Simulation summary

- gaseous TiCl3(dmp), dmp: 3-dimethylaminopropyl: PBE0-D3(BJ) magnitude of the dipole moment 6.15 D, HOMO level -7.63 eV, calculated E_gap (HOMO-LUMO) 5.05 eV, zero-point vibrational correction 454.6 kJ/mol, absolute entropy at 298 K (standard state) 480 J/(mol K), ω of the strongest IR band (harmonic) 428 cm-1
- removal of SiH3O from gaseous ZrCl3(OSiH3) to leave ZrCl3: r²SCAN-D4//ωB97X-D3(BJ) (remark: not checked against measurements) bond strength (BDE, 0 K) 5.54 eV
- amorphous In-Ga mixed oxide with a molar In-to-Ga ratio of 3:1, O atom (neighbours In at 2.08 Å (which has 4 O), In at 2.09 Å (5 O), In at 2.63 Å (6 O); 3.28 Å from the defect) at an O vacancy (charge 0; the missing O was bonded to 3 In and 1 Ga; nearest metals In at 1.9 Å, In at 2.2 Å, In at 2.5 Å, Ga at 3.1 Å and Ga at 3.5 Å), convolved with a 1 eV broadening function, energies calibrated on the observed peak of ZnO: LAK with a full core hole on r²SCAN geometries (remark: not checked against measurements; a learned potential made the glass; it may ionize in a larger cell; includes a lasting rearrangement of the glass) absolute height of the 1st of 3 peaks in the oxygen K-edge absorption spectrum 0.65 Mb, σ_peak (O K-edge, 2nd of 3 peaks) 0.70 Mb, σ_peak (O K-edge XAS, peak 3 of 3) 0.32 Mb
- Sc substituting for Al at the coincidence interface of Al3Sc(111) with Si-terminated 3C-SiC(111), one antisite atom per 1.16 nm², 4:13 coincidence of surface cells, 13.9° rotation, SiC strained by 4.1% and 4.1%: PBEsol (remark: not checked against measurements; an idealized interface, with no sites tried inside the SiC) impurity segregation energy at the most favourable site with respect to a substitutional lattice site in bulk Al3Sc (negative = exothermic) -1.77 eV
- bare W(110), reaction Mo(NMe2)4 → C8H23MoN4* + H* (by C-H scission; Mo(NMe2)4 = tetrakis(dimethylamido)molybdenum), 1.13 nm² cell: r²SCAN+rVV10 (remark: other bonds change too) C–H separation at the saddle point for the bond that breaks 1.44 angstrom, lower limit of the transition-state imaginary frequency 1220 cm-1
- amorphous In-Ga-Zn oxide (In:Ga:Zn = 2:1:2), In atom (bonded to 5 O at 2.05 to 2.17 Å), defect-free, quenched sample 3: LAK on r²SCAN geometries (remark: such values missed their lab check, which had only other elements; a learned potential made the glass; the sign means little, as η is near 1) ¹¹⁵In C_Q -124 MHz
- 4H-SiC(11-20) with an overlayer of SiO2, Si atom (bonded to 3 C at 1.86 to 1.99 Å; 1.8 Å from the defect's centre; 2.4 Å into the 4H-SiC from the interface) at a C vacancy (charge 0; 3.8 Å into the 4H-SiC from the interface) in a stack: PBEsol ΔSCF on HSE06 geometries (remark: atoms' shifts narrowly missed their lab check; one small model of the interface; the frozen core made Si's shifts 12% too large in test molecules) Si 2p core-level shift relative to the mean binding energy inside defect-free 4H-SiC -0.32 eV, initial-state component of the Si 2p binding-energy shift, referenced to the average peak position inside pristine 4H-SiC 0.13 eV, final-state (FS) part of the silicon 2p photoemission line shift from the interior average of the 4H-SiC in the absence of the defect -0.45 eV
- the reaction cyclo[C(C(CH2)2)CH(O)CHC(CH2)CHCH]* + O* → cyclo[C(C(CH2)2)CH(O)CHC(CH)CHCH]* + OH* on Ru(0001): harmonic transition-state theory on optB88-vdW//rev-vdW-DF2 (remark: the same calculation in rev-vdW-DF2 missed its lab check on barriers) log10 of the forward rate constant in site⁻¹ s⁻¹ at 200 °C and unit coverages -6.7, log10 of the forward rate constant in site⁻¹ s⁻¹ at 300 °C and unit coverages -3.2, log10 of the forward rate constant in site⁻¹ s⁻¹ at 400 °C and unit coverages -0.7, log10 of the reverse rate constant in s⁻¹ at 300 °C, per site at unit coverages 6.6
- RP-phase Sr3Ti2O7 with 2 Zr_Ti per 2 f.u., most stable of the configurations tested, unstressed P21/m structure: r²SCAN+rVV10 (remark: not checked against measurements; its symmetry isn't settled) VBM O fraction 0.96, Ti weight at the conduction band minimum (CBM) 0.72, Zr weight at the conduction band minimum (CBM) 0.19, Sr weight at the conduction band minimum (CBM) 0.05
- gas-phase dissociative ionization e⁻ + Te(SiMe3)Cl → Te(SiMe3)⁺ + Cl + 2 e⁻: ωB97M-V//ωB97X-D3(BJ) (remark: not checked against measurements) thermochemical reaction threshold ΔE(0 K) 10.52 eV
- c-elemental silicon, Os_i center, charge 0, spin 1, about Td symmetry, nucleus: Si with 4 Si at 2.32 to 2.35 Å, 4.78 Å from the atom with the most spin, mean of 4 alike: DD-PBE0 on HSE06 geometries Voronoi spin population of the atom 0.006 electrons
- zirconium (Zr) [No. 194], Al_Zr at the (0001) I2 stacking fault: r2SCAN (remark: not checked against measurements) ΔE_seg (site adjacent to the fault plane, nearest position, negative = segregation favored) -0.235 eV
- a-SiO2 (4.1 OH/nm²), etch step (*O)2SiF2 + CH2F2(g) → (*O)SiF3 + *OCH2F (CH2F2 breaking the Si-O back bond; once the site has reacted with 1 HF), fourfold-coordinated Si, initially 1.57/1.58 Å from its F neighbors and 1.60/1.61 Å from its O neighbors, 1.61 Å bond dissociates, 1.45 nm² simulation cell: HSE06-D3(BJ)//r²SCAN+rVV10 with a CCSD(T) cluster correction (remark: r2SCAN+rVV10 missed its lab check on barriers; one patch of a glass that a learned potential made; one site of one small amorphous model; the surface is metastable, as it has a lower form) activation energy Ea with respect to the adsorbed reactant state 2.64 eV, barrier height relative to the separated reactants 2.19 eV, backward barrier 2.61 eV
- an isolated pair of neutral Ag and Ba atoms, lowest electronic state found, relative to the separate atoms: scalar-relativistic Hartree-Fock (remark: not checked against measurements) interaction potential at an internuclear distance of 1.4 Å 52.47 eV, interaction potential at an internuclear distance of 1.5 Å 35.54 eV, interaction potential at an internuclear distance of 1.6 Å 24.43 eV, interaction potential at an internuclear distance of 1.8 Å 12.04 eV, interaction potential at an internuclear distance of 2 Å 6.232 eV, interaction potential at an internuclear distance of 2.2 Å 3.246 eV
- substrate-free GeO2 film (tetragonal rutile, P42/mnm) with (001) orientation and 7 layers of cations, without adsorbed species: r²SCAN+rVV10 (remark: this method missed its lab check) relative change in interlayer spacing from the bulk value for cation layers 1 and 2 (layer 1 at the surface, mean of the two faces) -24.1 %, relative change in interlayer spacing from the bulk value for cation layers 2 and 3 (layer 1 at the surface, mean of the two faces) 13.9 %, relative change in interlayer spacing from the bulk value for cation layers 3 and 4 (layer 1 at the surface, mean of the two faces) -3.2 %
- solid Al(C2H6Te)Cl3 (C2H6Te has SMILES C[Te]C), molecular crystal, space group Pbcm, 4 formula units per primitive cell: rev-vdW-DF2 (remark: this method missed its lab check on differences between like compounds; this functional's sublimation energies depend on the pseudopotentials) static sublimation energy without vibrational contributions 105.2 kJ/mol, ΔH_sub(298 K) 99.6 kJ/mol, static sublimation energy without molecular relaxation 120.7 kJ/mol, monomer relaxation energy E(optimized) − E(crystal geometry) -15.5 kJ/mol
- clean Mo(110) surface, inhibitor layer of hexafluoroacetylacetone (enol) (bound by Hhfac → C5HO2F6* + ½ H2), lateral cell area 1.54 nm², 0.7 molecules per square nanometre: r²SCAN+rVV10 projected vdW area of the molecules per unit surface area, overlaps counted once 0.28, maximum pinhole diameter 7.8 angstrom, mean vertical distance from the surface to the molecules' topmost atoms 4.3 angstrom
- Pt2Si [I4/mmm], interstitial Pt, in an open site, not as a dumbbell, lowest such form found: RPBE + dilute-defect thermodynamics (remark: not checked against measurements) effective formation energy at 300 °C in the stoichiometric crystal 2.56 eV, E_f^eff (300 °C, 0.2 at.% excess Pt) 2.04 eV, E_f^eff (300 °C, 0.2 at.% excess Si) 3.45 eV
- a-Si3N4 with an areal density of 4.3 per nm² for NH2 and 4.3 per nm² for NH, reaction N-H* + HfCp2Me2 → N-Hf(C5H5)2Me* + CH4 (HfCp2Me2 = bis(cyclopentadienyl)dimethylhafnium) at a full inhibitor layer of acetylacetone (enol) (bound by Hacac + NH2* → C5H7O2* + NH3; 3.4 per nm²), less one molecule per cell,, lateral cell area: 1.16 nm²: optB88-vdW//r²SCAN+rVV10 (remark: not checked against measurements; its edge-sharing tetrahedra may be unusually reactive; one patch of a glass that a learned potential made; the slab has a lower form) TS energy relative to separated reactants 1.73 eV, reaction barrier from the adsorbed state 2.77 eV, change in transition-state energy due to the inhibitor (inhibited − uninhibited, most favorable site on each) 1.77 eV, energy change of reaction from isolated reactants to adsorbed products 0.30 eV, reaction energy including product desorption, relative to the separated reactants -0.61 eV
- bare Cu(110), recoil ejection of Cu from the surface, kick along the outward normal to the Cu atom, which has 7 Cu-Cu bonds to the surface and is outermost, 0.72 nm² cell at 0 K: r2SCAN (remark: this method missed its lab check on differences between elements' cohesive energies) E_removal (neutral Cu to infinite separation, unrelaxed) 4.24 eV
- tantalum metal (Ta) [No. 229], random distribution of interstitial carbon, 3.0 defects per 100 lattice sites: LDA on PBEsol geometries N(EF) 1.1 states/(eV atom)
- lone Ir adatom on Ir(111) capped with one pseudomorphic Rh monolayer: r²SCAN+rVV10 (remark: the added element's arrangement is assumed) hcp-hollow energy minus fcc-hollow energy -0.071 eV
- OsCl⁻ + O dissociation channel of electron attachment to an isolated OsOCl molecule: B2GP-PLYP-D3(BJ)//ωB97X-D3(BJ) (remark: not checked against measurements) thermochemical reaction threshold ΔE(0 K) 4.51 eV
- platinum (Pt) [No. 225], Ca_Pt at the (111) intrinsic stacking fault: r2SCAN (remark: not checked against measurements) ΔE_seg (site adjacent to the fault plane, nearest position, negative = segregation favored) -0.222 eV
- Si adatom on the Si-terminated (001) surface of ThSi2-type LaSi2, lowest-energy termination, no surface reconstruction: RPBE (remark: not checked against measurements; this ideal face wouldn't be stable in equilibrium) effective formation energy (stoichiometric bulk reference, 300 °C) -0.38 eV
- clean NiAl(110) slab, surface Al atom (bonded to 6 Ni and 4 Al, and to Cl of the adsorbate; level with the adsorbate-free surface's top heavy atom; one of 2 alike) beside reacted SiMe2Cl2 (split into C2H6ClSi (on Al and Ni) and Cl (on Al and Ni)), adsorbate coverage of 1.08 per nm²: RPBE ΔSCF on r²SCAN+rVV10 geometries (remark: its lab check passed, but had no case like this; its calibration, in a metal, may not carry over; other products may be lower) Al 2p3/2 core-level binding energy relative to EF (calibrated against one experimental peak) 72.94 eV
- single Mn atom on defective monolayer h-BN (free-standing, single N vacancy), initial adsorption site, atom arriving from below: r²SCAN+rVV10 atoms-in-molecules (AIM) charge on Mn 0.21 e, μ_Mn (Hirshfeld) 2.57 μB, net spin moment 2 μB, distance of closest approach between Mn and B atoms 1.98 angstrom
- Hf0.5Zr0.5O2 in the polar orthorhombic Pca2_1 structure with Gd replacing 6.25% and Ti replacing 3.12% of the cations, charge-balanced by vacancies on 1.56% of the O sites, zero external stress, single Zr15Hf14Gd2TiO63 SQS cell, concerted ferroelectric switching by O migration across the cation layers via Pbcm: r2SCAN (remark: the same calculation in r2SCAN+rVV10 missed its lab check; real films switch at far lower fields) forward intrinsic coercive field (maximum-slope estimate from the switching path) 15.6 MV/cm, intrinsic coercive field from max. dE/dP along the path, backward switching 18.4 MV/cm
- rutile stannic oxide [No. 136], V_O center, charge 0, atom: O with 3 Sn at 2.07 to 2.08 Å, 2.9 Å from the defect: r2SCAN (remark: the vacancy's electrons may be shared out unevenly) QTAIM atomic charge of O in the ground state -1.28 e, change in O Bader charge relative to the perfect crystal 0.01 e
- NbN [P-6m2], Cu on Nb's site: optB86b-vdW on r²SCAN geometries (remark: not checked against measurements) solution energy of Cu relative to bulk Cu and bulk Nb 3.98 eV
- pseudomorphic Mo/TiN(111) with 1.0 ML of O substituting for the next N layer: PBEsol (remark: the same calculation in r2SCAN+rVV10 missed its lab check on wetting; an idealized termination) formation energy per atom of monolayer 1 relative to the unstrained bulk metal (negative = wetting) 2.33 eV, ΔE per atom for adding monolayer 2 from unstrained bulk metal -0.23 eV, ΔE per atom for adding monolayer 3 from unstrained bulk metal 0.72 eV, areal energy cost of depositing the first monolayer from the bulk metal (negative if favorable) 4.83 J/m², binding energy per atom of the first monolayer relative to free atoms (positive = bound) 4.79 eV
- HfO2:Sn (Pca2₁, Sn on 12.5% of cation sites), fully relaxed, one Hf28Sn4O64 special quasirandom structure (SQS), single-domain, x_1 along the long axis and x_3 along P, with P referenced to fluorite: r²SCAN+rVV10 clamped-ion piezoelectric constant e33 0.58 C/m², e33 (internal-strain contribution) -2.49 C/m², frozen-ion elastic constant C33 451 GPa